H-decorated Σ19 (116)/[1-10] STGB in BCC Mo, interstitial solute, areal density 1.63 nm⁻² | r2SCAN + Landauer transport (remark: this method missed its lab check on pure metals' clean boundaries; may not be converged) | specific resistance added to the clean boundary's: -0.016 fΩ m² | specific resistance: 0.835 fΩ m² | mean electron reflection probability: 50.8 % | Landauer conductance per area: 0.6078 ×10¹⁵ S/m²
interstitial C solute at the asymmetric 53° boundary with planes (12 -10 -2 3) and (-4 -6 10 13) in hcp Ru, position 77 in the MLIP stability order of 123 sites (most stable = 1), coverage of 0.77 solute atoms per nm² | r2SCAN + Landauer transport (remark: this method missed its lab check on pure metals' clean boundaries) | specific resistance added to the clean boundary's: 0.039 fΩ m² | specific resistance: 0.826 fΩ m² | mean electron reflection probability (incident from the (12 -10 -2 3) grain): 53.2 % | mean electron reflection probability (incident from the (-4 -6 10 13) grain): 60.2 % | Landauer conductance per area: 0.6866 ×10¹⁵ S/m²
interstitial F at the Σ7 (321)[-111] symmetric tilt grain boundary in CsCl-type NiAl, areal solute density 3.26 atoms/nm² | PBEsol + Landauer transport (remark: the same calculation in r2SCAN missed its lab check on pure metals' clean boundaries; the solute changed the boundary's structure; may not be converged) | specific resistance added to the clean boundary's: 0.23 fΩ m² | specific resistance: 0.939 fΩ m² | mean electron reflection probability: 49.7 % | Landauer conductance per area: 0.5285 ×10¹⁵ S/m²
Sn substituting for Si at the (011) twin boundary in C54 TiSi2, 0.88 solute atoms per nm², with a the shortest axis and c the longest | r2SCAN + Landauer transport (remark: this method missed its lab check on pure metals' clean boundaries; may not be converged) | specific resistance added to the clean boundary's: 0.032 fΩ m² | specific resistance: 0.859 fΩ m² | mean electron reflection probability: 34.4 % | Landauer conductance per area: 0.4009 ×10¹⁵ S/m²
C at the asymmetric 61.9° grain boundary (1 -5 5)/(-7 -1 1) (Σ17) in fluorite CoSi2, energetically lowest configuration sampled, 3.96 solute atoms per square nanometre | r2SCAN + Landauer transport (remark: this method missed its lab check on pure metals' clean boundaries; a lower structure may exist; may not be converged) | specific resistance added to the clean boundary's: -0.86 fΩ m² | specific resistance: 2.10 fΩ m² | mean electron reflection probability (incident from the (1 -5 5) grain): 62.8 % | mean electron reflection probability (incident from the (-7 -1 1) grain): 62.4 % | Landauer conductance per area: 0.2977 ×10¹⁵ S/m²
B-doped Σ9 (114)[1-10] symmetric tilt grain boundary in bcc W, interstitial solute, areal density 2.35 nm⁻² | PBEsol + SOC + Landauer transport (remark: the same calculation in r2SCAN missed its lab check on pure metals' clean boundaries; may not be converged) | specific resistance added to the clean boundary's: -0.1 fΩ m² | specific resistance: 1.49 fΩ m² | mean electron reflection probability: 54.7 % | Landauer conductance per area: 0.3659 ×10¹⁵ S/m²
Al at the Σ3(111)[1-10] coherent twin boundary in fcc Cu, on Cu sites, solute coverage 1.51 atoms/nm² | r2SCAN + Landauer transport (remark: this method missed its lab check on pure metals' clean boundaries; the solute hardly binds there; the solute's site lies off the boundary plane; may not be converged) | specific resistance added to the clean boundary's: 0.011 fΩ m² | specific resistance: 0.0361 fΩ m² | mean electron reflection probability: 3.87 % | Landauer conductance per area: 1.073 ×10¹⁵ S/m²
Ru occupying Al sites at a symmetric tilt boundary in CsCl-type RuAl (Σ = 5, boundary plane (310), tilt axis [001]), areal solute density 1.18 atoms/nm² | LAK + Landauer transport (remark: the same calculation in r2SCAN missed its lab check on pure metals' clean boundaries; may not be converged) | specific resistance added to the clean boundary's: -0.010 fΩ m² | specific resistance: 2.56 fΩ m² | mean electron reflection probability: 76.9 % | Landauer conductance per area: 0.3008 ×10¹⁵ S/m²
Ag at the Σ5 [001] symmetric tilt grain boundary with (210) boundary plane in fcc Ir, on Ir sites, solute coverage 6.05 atoms/nm² | LAK + Landauer transport (remark: the same calculation in r2SCAN missed its lab check on pure metals' clean boundaries; may not be converged) | specific resistance added to the clean boundary's: 0.442 fΩ m² | specific resistance: 0.927 fΩ m² | mean electron reflection probability: 65.2 % | Landauer conductance per area: 0.7034 ×10¹⁵ S/m²
N at the Σ7(321)[-111] symmetric tilt GB in fcc Rh, interstitial solute, areal density 3.7 nm⁻² | r2SCAN + Landauer transport (remark: this method missed its lab check on pure metals' clean boundaries; may not be converged) | specific resistance added to the clean boundary's: 0.011 fΩ m² | specific resistance: 0.515 fΩ m² | mean electron reflection probability: 54.3 % | Landauer conductance per area: 1.055 ×10¹⁵ S/m²
interstitial H solute at the Σ5 symmetric tilt grain boundary with boundary plane (210) and tilt axis [001] in L1_2-structured Al3Sc, areal solute density 0.89 atoms/nm² | r2SCAN + Landauer transport (remark: this method missed its lab check on pure metals' clean boundaries; may not be converged) | specific resistance added to the clean boundary's: 0.11 fΩ m² | specific resistance: 1.64 fΩ m² | mean electron reflection probability: 48.6 % | Landauer conductance per area: 0.2960 ×10¹⁵ S/m²
Cu substituting for Al at the asymmetric 31° grain boundary (-5 -3 4)/(-3 2 1) in θ-CuAl2, antisite coverage 1.81 atoms/nm², most stable arrangement identified | PBEsol + Landauer transport (remark: the same calculation in r2SCAN missed its lab check on pure metals' clean boundaries; includes any change in the boundary's own structure) | specific resistance added to the clean boundary's: 0.053 fΩ m²